Q: What does RPBE at r2SCAN's lattice give for Si on Hf's site next to a vacancy of O in HfZrO4 in Pc (polar orthorhombic phase, Hf and Zr in alternate (001) planes, charge 0, at a 3-fold site of O, C1 symmetry, atom: the defect's Si, with 3 O and 1 Hf as neighbours) (remark: the structure may be metastable in r2SCAN)?
A: The single-atom (Einstein) wavenumber (stiffest axis, with all other atoms held) is 482 cm-1.

Q: What does r²SCAN give for a pair made of a hydrogen interstitial and a gallium-site vacancy in cubic gallium antimonide (charge -2, C3v symmetry, atom: the defect's H, with 1 Sb as neighbours)?
A: The single-atom (Einstein) wavenumber (stiffest axis, with all other atoms held) is 1906 cm-1, the single-atom (Einstein) wavenumber (middle axis, with all other atoms held) is 382 cm-1 and the single-atom (Einstein) wavenumber (softest axis, with all other atoms held) is 377 cm-1.

Q: What does r²SCAN give for Be on Si's site next to interstitial O in 4H-SiC in P63mc (4H polytype, charge 0, Cs symmetry, atom: the defect's O, with 1 Be and 2 C as neighbours)?
A: The single-atom (Einstein) wavenumber (stiffest axis, with all other atoms held) is 768 cm-1, the single-atom (Einstein) wavenumber (middle axis, with all other atoms held) is 478 cm-1 and the single-atom (Einstein) wavenumber (softest axis, with all other atoms held) is 273 cm-1.

Q: What does RPBE at r2SCAN's lattice give for F on O's site next to a vacancy of Si in Si2N2O in Cmc21 (charge -1, C1 symmetry, atom: the defect's F, with 1 Si as neighbours)?
A: The single-atom (Einstein) wavenumber (stiffest axis, with all other atoms held) is 678 cm-1.